Simulation summary

We ran r2SCAN+rVV10 on a surface Ga atom (bonded to 5 O, and to O of the adsorbate; 1.8 Å below the adsorbate-free surface's top heavy atom) beside intact adsorbed HCOOH on OH-covered β-Ga₂O₃(010) (terminal hydroxyl density 5.8 nm⁻², bridging hydroxyl density 5.8 nm⁻²) (θ = 0.73 nm⁻²) (remark: partly dissociated, with a bond stretched by over 18%; at best metastable, as a reacted form is lower) and found that its shortest Ga-O bond distance is 1.90 Å, its longest Ga–O bond length is 2.08 Å and its distance from surface Ga to the bonded O atom of the adsorbate is 2.12 Å.
We ran RPBE at r2SCAN's lattice on the vacancy-silicon pair (V_Zn–Si_Zn) in wurtzite zinc oxide (charge 0, C1 symmetry, local vibrational mode: the highest of 5 found about its light atoms, mainly a stretch of O-Si) (remark: its lab check passed, but had no case like this; further local modes may be missing) and found that its ω_harm is 924 cm^-1.
We ran rev-vdW-DF2 on adsorbed N on the (111) surface of ferromagnetic Ni (N areal density 2.1 nm⁻², minimum-energy site) and found that its vertical offset of N above the highest atoms of the clean substrate is 1.09 Å, its closest nitrogen–nickel contact distance is 1.76 Å, its N Bader charge is -0.72 e and its ΔM_slab is -1.5 Bohr magnetons.
We ran r2SCAN meta-GGA on vacancy-assisted platinum migration in niobium disilicide (P6₂22, No. 180) (substitutional on the Si site, paired with V_Si) (remark: this method missed its lab check) and found that its activation energy of diffusion at a fixed vacancy concentration is 0.56 eV.
We ran BEEF-vdW on rescaled rev-vdW-DF2 geometries on interstitial oxygen just below the Al/Ru-terminated (110) surface of RuAl (4 O adatoms per cell (5.3 nm⁻²), the most weakly bound one moved to its preferred subsurface site no deeper than 2.15 Å while the rest remain adsorbed) (remark: the same calculation in rev-vdW-DF2 missed its lab check on pure metals) and found that its ΔE relative to on-surface O is 1.66 eV.
We ran HSE06 hybrid DFT on the vacancy-nitrogen pair (V_Al–N_O) in theta-alumina (charge -1, spin 1/2, on the Al site with 4 O at a mean 1.77 Å and the O site with 3 Al at a mean 1.79 Å, about C1 symmetry, nucleus: O with 4 Al at 1.90 to 1.95 Å, 2.59 Å from the atom with the most spin) (remark: this charge is never the stable one) and found that its p-orbital spin population in the atom's PAW sphere is 0.014 electrons.
We ran r2SCAN+rVV10 on the ligand transfer F* + HI → I* + HF, which hands I to a top Hf atom (originally bonded to 6 F) on HfF₄(100) surface (1.52 nm² surface cell) and found that its net Bader charge on the reacting Hf atom at the saddle point is 2.87 e, its net Bader charge on the reacting F atom at the saddle point is -0.70 e, its net Bader charge on the reacting H atom at the saddle point is 0.35 e and its net Bader charge on the reacting I atom at the saddle point is -0.25 e.
When (111) cleavage with As replacing Si atoms at the fracture plane in cobalt disilicide (Fm3̄m, No. 225) (fluorite-type structure, 2.05 As per nm² (1 per 4 primitive surface cells), charge-neutral cell, cleaved between atomic planes 1.53 Å apart, Si-terminated on both sides) is calculated with PBEsol on rescaled r2SCAN geometries (remark: not checked against measurements), the change in unrelaxed cleavage energy per As atom with respect to the pristine crystal is -1.31 eV, the maximum traction under rigid separation (estimated at the r2SCAN peak-traction opening) is 26.1 GPa and the relative change in maximum cleavage stress with respect to the pristine crystal, estimated at the separation where the r²SCAN traction peaks is -10.5 %.
We ran HSE06-D3(BJ)//r2SCAN+rVV10 on the reaction H2O → OH* + H* (dissociative adsorption) on monoclinic HfO₂(1̄11), bare (1.31 nm² supercell) (remark: r2SCAN+rVV10 missed its lab check on barriers; a lower path may exist) and found that its activation energy Ea measured from the adsorbed state is 0.33 eV, its transition-state energy relative to the separated reactants is -1.04 eV and its barrier ΔE‡ to the back reaction is 0.31 eV.
When an In atom (with a share of the trapped electrons; neighbours O at 2.13, 2.15, 2.31 and 2.49 Å; nearest metal Zn at 2.71 Å; 1.71 Å from the defect) at an O vacancy with one H 3.9 Å away (charge -1; as H on metal; the missing O was bonded to 1 In and 3 Zn; the metals nearest to the vacant site are In at 1.7 Å, Zn at 1.8 Å, In at 2.4 Å, In at 2.5 Å and Zn at 3.2 Å) in amorphous In-Zn-O with In:Zn = 1:2 is calculated with LAK on r2SCAN geometries (remark: such values missed their lab check, which had only other elements; a learned potential made the glass; it may ionize in a larger cell; metals trap two of the electrons, and in HSE06 such forms are almost never as stable as charge +1; includes a lasting rearrangement of the glass; the sign means little, as η is near 1), the QCC C_Q for In-115 is -259 MHz and the asymmetry ηQ of the quadrupole coupling tensor is 0.87.
We ran RPBE//rev-vdW-DF2 on the reaction RhH(CO)4* → Rh(CO)4* + H* on Rh(111) precovered with 6.0 NH per nm² (1.01 nm² cell) (remark: the layer rearranges into a higher form than its reference, and a lower one may exist; the clean surface's value is doubtful; the top lies below the separated reactants or products) and found that its change in transition-state energy from the clean surface, with both energies relative to the gas is 1.07 eV.
We ran DD-RSH-CAM on Cu on Al's site in YAG (Y3Al5O12) (Ia-3d) (on the 16a site with 6 O neighbours at a mean 1.92 Å) (remark: the carriers may be the host's own; a charge may not be stable; this method missed its lab check) and found that its highest stable charge state is 2 e.
We ran HSE06 hybrid DFT on the tetragonal polymorph of ZrO₂ (P42/nmc) with 6.25% of its cation sites taken by Ba and 12.5% by Nb (cell and ions relaxed to zero stress, single Zr₂₆Nb₄Ba₂O₆₄ SQS cell) (remark: not checked against measurements; the tetragonal cell is distorted, and is tetragonal only on average; the cell is held, and may deform if free) and found that its average high-frequency dielectric constant ε∞ is 4.57.
We ran rev-vdW-DF2 on SiF₄ adsorbed on the Pt(111) surface and found that its fluorine–silicon bond length in the adsorbate is 1.57 Å.
When the vacancy-silicon pair (V_N–Si_Al) in wurtzite aluminum nitride (P6₃mc, No. 186) (total magnetization (μB): 0 for q = 0, 1 for q = -1) is calculated with HISS (remark: such barriers missed their lab check, and real ones can be far lower), the Marcus-theory energy barrier to electron capture, initial charge 0 is 0.05 eV.
We ran HSE06+D3(BJ) on the V_O + 2H defect close to the a-Al₂O₃/1L-WSe₂ interface (within non-crystalline Al₂O₃, 1.7 Å from interface no. 1) (remark: one site in one model; one charge is only metastable; the passivant doesn't stay bonded at the defect; a nearby site is lower; a lower state of another sort isn't counted; includes a wider rearrangement of the stack; an unsure charge correction; this method missed its lab check) and found that its CTL (+4/+2) referenced to the VBM of single-layer WSe₂ is -0.25 eV.
When the O recoil in disilicon dinitride oxide (sinoite structure with c < b < a, coordination 2 Si, 200-atom supercell at 0 K, recoil ≈3° away from [001], 79° from the nearest bond vector, path missing the O atom 4.8 Å ahead by 0.2 Å, one trajectory with a 17.2 eV recoil) is calculated with r2SCAN molecular dynamics (remark: may be off, as a trajectory didn't conserve energy well), the potential energy relative to the perfect crystal at 314.87 fs is 11.25 eV.
We ran r2SCAN meta-GGA on an H atom (neighbours In at 1.87 Å (which has 5 O), In at 1.92 Å (4 O); nearest O at 2.59 and 2.59 Å) at interstitial H (charge -1; as H on metal; nearest metals In at 1.9 Å, In at 1.9 Å, In at 2.5 Å, In at 3.1 Å and In at 3.4 Å) in amorphous In-Zn-O with In:Zn = 2:1 (remark: such values missed their lab check, which had only other elements; a learned potential made the glass; the structure isn't a minimum in HSE06; usually not the lowest form at this charge; includes a lasting rearrangement of the glass) and found that its ²H quadrupole coupling constant C_Q is -0.037 MHz and its asymmetry ηQ of the quadrupole coupling tensor is 0.79.
When Ca on Al's site in Ni2Al3 (P-3m1) (the lowest of the inequivalent sites, rich limits set by the pure elements or spontaneous vacancies, ignoring other compounds) is calculated with r2SCAN meta-GGA (remark: not checked against measurements), the dissolution energy of Ca from bulk Ca (Ni-rich) is 1.57 eV and the dissolution energy of Ca from bulk Ca (Al-rich) is 2.63 eV.
We ran rev-vdW-DF2 on AbbA AbbA-stacked parallel bilayer GaSe (P⊥ = 2 GPa, sites bottom → top, anions uppercase) (remark: not checked against measurements; sensitive to the choice of valence shells) and found that its stacking energy (enthalpy) relative to AbbA BccB is 166.58 meV per unit cell and its interlayer separation measured between the facing planes of atoms is 3.548 Å.
We ran harmonic transition-state theory on rev-vdW-DF2 on the reaction MoH2Cp2* → MoH2(Cp)* + (Cp)* on Mo(111) (remark: this method missed its lab check on barriers; an adsorbate's ring lies on the surface, and has nearly left its metal; the barrier may be far too high, as the path may not begin at the reactant's lowest pose; it probably has a faster way to split; no saddle, as the path falls straight to the products) and found that its log10 of the forward rate constant in s⁻¹ at 200 °C is -1.0, its log10 of the forward rate constant in s⁻¹ at 300 °C is 1.6 and its log10 of the forward rate constant in s⁻¹ at 400 °C is 3.4.
When an ordered monolayer of the thiol C10H5F17S (R-SH → RS* + H*, R = 1H,1H,2H,2H-perfluorodecyl, H* on a surface anion) on bare monoclinic ZrO2(001) (2.48 molecules per nm², 2 per cell) is calculated with rev-vdW-DF2 (remark: this kind of calculation missed its lab check; includes a rearrangement of the surface), the monolayer height, measured from the uncoated surface's highest atom to the molecules' highest atom with H omitted is 10.2 Å.
When polar orthorhombic (Pca21) Hf0.25Zr0.75O2 with Ba on 3.12% of the cation sites and compensating vacancies on 1.56% of the O sites (stress-free, one quasi-random Zr24Hf7BaO63 cell, uniform polarization reversal with the polar and spacer layers swapping roles) is calculated with HSE06 on r2SCAN+rVV10 geometries, the calculated bandgap (at the transition state) is 5.4 eV.
We ran r2SCAN meta-GGA on palladium on the indium site (Pd_In) in bixbyite indium oxide (at the In site with 6 O neighbors (average distance 2.18 Å), spin moment 0 μB in the +1 charge state and 1 μB in the 0 charge state) (remark: one charge would lose its carrier to a band; the host also self-traps holes; such energies were too low in their lab check) and found that its vertical photoluminescence energy for hole capture at charge 0 is 0.73 eV.